Simulation summary

S-doped Σ9 (221)[1-10] symmetric tilt grain boundary of fcc Rh, most stable site, one solute atom per 0.87 nm²
functional: DFT-r2SCAN
r_min(S–Rh) measured from the solute: 2.20 angstrom
Bader partial charge of the S impurity atom: -0.33 e
Voronoi volume of the S solute: 11.2 Å3